{"formula": "Nb4V2Mo3", "sg": "P-3m1, No. 164", "case": "(11-20) face, 9.0 Å thick film", "xc": "vdW-DF-cx", "remark": "doubtful: it includes the strain energy of another functional's geometry", "surface energy γ [J/m²]": 2.90}
{"formula": "In5GaP4Sb2", "sg": "Cm", "xc": "r2SCAN meta-GGA", "ΔE_mix vs. Cm Ga3P2Sb and Cm In3P2Sb [meV atom⁻¹]": 7.755}
{"formula": "Sr2Rh", "sg": "Fm-3m, No. 225", "case": "(111) face, 8.3 Å thick film", "xc": "r2SCAN meta-GGA", "mean nearest-neighbor separation [Å]": 3.159, "film thickness (nucleus to nucleus) [Å]": 6.596, "shortest interatomic distance [Å]": 3.136}
{"formula": "ordered Sn0.2Ge0.6Si0.2", "sg": "R3m, No. 160", "case": "Ga-for-Sn substitution (site 1 of 2), sublattice concentration 1/6", "xc": "r2SCAN+rVV10", "average DOS within approximately ±0.4 eV of the Fermi level [states/eV per atom]": 0.092}
{"formula": "Fr2WOCl5", "sg": "I4mm", "xc": "GGA-PBEsol", "average DOS within approximately ±0.4 eV of the Fermi level [states/eV per atom]": 0.291}
{"formula": "VRh", "sg": "P4/mmm, No. 123", "case": "Co-for-Rh substitution, sublattice concentration 1/16", "xc": "HSE06 hybrid DFT", "remark": "doubtful: the cells may differ in a second way, such as a distortion that only some of them made, so their differences needn't come from the stated change", "average DOS within approximately ±0.4 eV of the Fermi level [states/eV per atom]": 0.654}
{"formula": "RuIr2NiAl4", "sg": "P4mm, No. 99", "case": "neutral missing Ir atom (8-fold site), 32-atom simulation cell", "xc": "DFT-LDA", "average DOS within approximately ±0.4 eV of the Fermi level [states/eV per atom]": 0.321}
{"formula": "CaPtCuGa2", "sg": "I-4m2", "case": "(100) surface, 8.2 Å film", "xc": "DFT-LDA", "work function [eV]": 3.92}
{"formula": "ScPd", "case": "(110)-oriented film, about 9 Å thick, with hafnium in place of the outermost scandium", "xc": "DFT-LDA", "work function [eV]": 3.46}
{"formula": "SrMn2F6", "sg": "C2/m", "case": "(010) surface, 6.1 Å film", "xc": "r2SCAN+rVV10", "remark": "not the ground state; doubtful: it includes the strain energy of another functional's geometry", "surface energy γ [J/m²]": 0.56}
{"formula": "Zr2VN2", "sg": "C2/m, No. 12", "case": "(110) face, 16.4 Å thick film", "xc": "GGA-PBEsol", "average DOS within approximately ±0.2 eV of the Fermi level [states/eV per atom]": 0.523}
{"formula": "ordered CaGa0.5Al0.5", "sg": "Cmcm, No. 63", "case": "neutral missing Al atom, 32-atom simulation cell", "xc": "GGA-PBEsol", "average DOS within approximately ±0.4 eV of the Fermi level [states/eV per atom]": 0.625}
{"formula": "TaNb3W5", "sg": "Imm2, No. 44", "xc": "PET-OMat-S (machine-learned potential)", "polycrystalline transverse sound velocity [km s⁻¹]": 2.261, "Debye temperature derived from elastic moduli [K]": 294.4}
{"formula": "Rh2CoAl4", "sg": "P4/mmm, No. 123", "case": "neutral missing Al atom, 28-atom host supercell, chemical potentials taken from the elemental phases", "xc": "MACE-MPA-0 (machine-learned potential)", "E_form [eV]": 2.57}
{"formula": "TaMoN", "sg": "P4/nmm, No. 129", "case": "Sn-for-Ta substitution, sublattice concentration 1/8", "xc": "r2SCAN meta-GGA", "substitutional energy [eV]": 4.66}
{"formula": "Pt2Pd7", "sg": "P-62m, No. 189", "xc": "mTASK", "average DOS within approximately ±0.2 eV of the Fermi level [states/eV per atom]": 1.858}
{"formula": "Sr2CaGa2P4", "sg": "P1, No. 1", "xc": "SCAN+rVV10", "remark": "doubtful: it includes the strain energy of another functional's geometry", "ΔE_mix vs. C2/c Sr3Ga2P4 and C2/c Ca3Ga2P4 [meV atom⁻¹]": 1.108}
{"formula": "FeAl", "sg": "Pm-3m", "case": "Pd substituting for Al, 1 in 16", "xc": "GGA-PBEsol", "average DOS within approximately ±0.4 eV of the Fermi level [states/eV per atom]": 1.190, "spin polarisation of the electronic states near the Fermi level [%]": -50.43, "net spin magnetic moment per cell [μ_B]": 9.993, "largest local magnetic moment (spin contribution) [μ_B]": 0.753}
{"formula": "SrYAuS3", "sg": "P21/m, No. 11", "xc": "SOGGA11", "cell volume per atom [A^3/atom]": 24.2}
{"formula": "AuInO2", "sg": "R-3m, No. 166", "xc": "HSE06 hybrid DFT", "me* [m₀]": 0.41}
{"formula": "Co4Ni3", "sg": "Immm, No. 71", "case": "(100) face, 3.6 Å thick film", "xc": "vdW-DF-cx", "work function [eV]": 4.03}
{"formula": "Ni2In3", "sg": "P-3m1", "xc": "optPBE-vdW", "average DOS within approximately ±0.4 eV of the Fermi level [states/eV per atom]": 0.372}
{"formula": "Si2GeSn", "sg": "Ama2", "case": "(100) surface, 10.0 Å film, hydrogen-capped", "xc": "r2SCAN meta-GGA", "centre-to-centre vertical distance between the film's highest and lowest atoms other than hydrogen [Å]": 8.880, "smallest separation between two non-hydrogen atoms [Å]": 2.386}
{"formula": "FeAlGe", "sg": "P4/nmm, No. 129", "case": "(001) face, 10.9 Å thick film", "xc": "AM05", "work function [eV]": 3.76}